First-principles data

WC run on Au4CoSn2S7 in C2 (remark: not the ground state; doubtful: the result may owe much to the strain of another method's geometry) finished: orientationally averaged effective hole mass (harmonic average) = 4.904 m_e
EV93 run on ZnGa4As4S in R3m finished: orientationally averaged effective hole mass (harmonic average) = 0.182 m_e
WC run on In2Sc3AlN6 in Pm finished: orientationally averaged effective hole mass (harmonic average) = 0.437 m_e
r2SCAN run on HgSiCl6 in R-3 finished: orientationally averaged effective hole mass (harmonic average) = 1.393 m_e
PBEsol+D3 run on BiNS2F6 in Cmmm, +2.25% shear, axes [100] and [010] (remark: doubtful) finished: orientationally averaged effective hole mass (harmonic average) = 2.980 m_e
r2SCAN run on Ba3SrZn2O6 in C2 (remark: doubtful) finished: orientationally averaged effective hole mass (harmonic average) = 1.705 m_e
r2SCAN run on C3H6N6O5 in P2_1/c, under 6 GPa finished: orientationally averaged effective hole mass (harmonic average) = 5.098 m_e
r2SCAN run on LaZrNbO6 in P-31c, lattice fixed to that of LaTiNbO6 finished: orientationally averaged effective hole mass (harmonic average) = 0.963 m_e, G_VRH = 53.18 GPa, Hill-averaged Young's modulus = 145.5 GPa, elastic constant C11 = 317.1 GPa, elastic constant C12 = 200.6 GPa
PBEsol run on Hf4Ni4TlInSb2 in I-4 finished: orientationally averaged effective hole mass (harmonic average) = 0.551 m_e
PBEsol run on Ag3ZrF7 in R3m (remark: doubtful) finished: orientationally averaged effective hole mass (harmonic average) = 8.039 m_e
PBEsol run on Cs2GeBr3Cl2I in Cm finished: orientationally averaged effective hole mass (harmonic average) = 0.758 m_e
PBEsol run on CdMg2ZnTe4 in Pmm2 finished: orientationally averaged effective hole mass (harmonic average) = 0.317 m_e, G_VRH = 14.44 GPa, Hill-averaged Young's modulus = 38.74 GPa, polycrystalline Poisson's ratio ν (Hill average) = 0.342, longitudinal sound speed in the polycrystalline material = 3.545 km/s
vdW-DF3-opt2 run on Cs2YScTe4 in P-3m1 finished: orientationally averaged effective hole mass (harmonic average) = 0.398 m_e
r2SCAN run on Rb3TaTe4 in I-43m, (001) in-plane biaxial strain of +3.6% finished: orientationally averaged effective hole mass (harmonic average) = 0.924 m_e, strain energy per atom = 9.235 meV per atom, mean in-plane stress σ∥ (positive = tensile) = 0.887 GPa
PBEsol run on ScIn5B2N8 in P3m1 (remark: doubtful: the gap is so narrow that the bands may be inverted) finished: orientationally averaged effective hole mass (harmonic average) = 0.209 m_e
LAK run on Mg6TiO8 in Fm-3m finished: orientationally averaged effective hole mass (harmonic average) = 2.041 m_e
PBEsol run on orthorhombic AgCNS in Pnnm, (001) in-plane biaxial strain of +2% finished: orientationally averaged effective hole mass (harmonic average) = 0.800 m_e, strain energy per atom = 0.896 meV per atom, mean in-plane stress σ∥ (positive = tensile) = 0.450 GPa
r2SCAN+D3(BJ) run on C11H12FIN4O3 in P1, under 1 GPa finished: orientationally averaged effective hole mass (harmonic average) = 2.085 m_e
PBEsol run on AgAlIBr3 in P1 (remark: doubtful) finished: orientationally averaged effective hole mass (harmonic average) = 1.384 m_e
r2SCAN run on ZrTiNi2Si2 in P-4m2, lattice fixed to that of ZrTiPt2Si2 finished: orientationally averaged effective hole mass (harmonic average) = 0.732 m_e, G_VRH = 61.76 GPa, Hill-averaged Young's modulus = 144.5 GPa, elastic constant C11 = 159.4 GPa, elastic constant C12 = 25.49 GPa
vdW-DF-C09 run on CsTaCl6 in C2/m (remark: doubtful: it relaxed to a cell whose proportions differ from the given one's by over 8%) finished: orientationally averaged effective hole mass (harmonic average) = 1.263 m_e
PBEsol run on K2Ge2F4ICl in Pm (remark: doubtful) finished: orientationally averaged effective hole mass (harmonic average) = 0.624 m_e
r2SCAN run on InGa4PSb4 in I-4 finished: orientationally averaged effective hole mass (harmonic average) = 0.079 m_e
r2SCAN run on Li2MgCdSb2 in P-4m2 finished: orientationally averaged effective hole mass (harmonic average) = 0.214 m_e, G_VRH = 27.53 GPa, Hill-averaged Young's modulus = 67.58 GPa, elastic constant C11 = 81.32 GPa, elastic constant C12 = 16.65 GPa